Computed values

AgAs₂ [P2₁/c, No. 14], (001) facet, 11.6 Å film by hybrid DFT (HSE06) => calculated band gap 0.42 eV
Bi₂Sb₄SeTe₈ [Cm, No. 8] by PET-OMat-S+D3(BJ) (machine-learned potential) => volume 32.0 Å³ per atom
Mn₄Co₆SiGe [Amm2, No. 38] by DFT (r2SCAN) => energy of formation -0.29 eV per atom
Fe₃Pt₄Cu [P4/mmm, No. 123] by SevenNet-l3i5 (machine-learned potential) => energy of formation -0.22 eV per atom
imiterite (Ag₂HgS₂), (010) facet, 3.9 Å film by HSE06+BSE => binding energy of the lowest direct exciton 1.059 eV, energy of the lowest bright exciton 1.447 eV
InAl₂BAs₄ [R3m, No. 160], (112̄0) facet, 5.9 Å film by DFT (r2SCAN) => surface energy 0.54 J/m²
LaYAl2 [Fm-3m], neutral B interstitial, 32-atom cell, from the pure elements by PET-MAD-S 1.6 (machine-learned potential) => defect formation energy 0.63 eV
ZrCoZn₄ [Pmma, No. 51], Cu_Co defect, 25% Cu by HSEsol => density of states within about 0.4 eV of the Fermi level 0.338 states/eV per atom